crystal & theory & remark & segregation energy from the same defect in bulk CuAl2 (negative if bound) [eV] \\
\hline
diffusion of the pair of substitutional Ni and a vacancy on Al sites along the (112)[1-10] symmetric tilt grain boundary in θ-CuAl2 & PBEsol & not checked against measurements; the defect's lowest form includes an antisite, and might come apart & -2.32 \\